Simulation summary

Crystal, Space group, Functional, Remark, Energy of formation [eV per atom]
Ba₂AgN, R3m, PET-OMat-S (machine-learned potential), -, -0.33
LaYTl₂S₄, P2/m, LDA, doubtful: it includes the strain energy of another functional's geometry, -1.54
YAuInGa₄, P4/mmm, HSE06, doubtful: it includes the strain energy of another functional's geometry, -0.38
Ga₃BP₄, R3m, HSE06, doubtful: it includes the strain energy of another functional's geometry, -0.31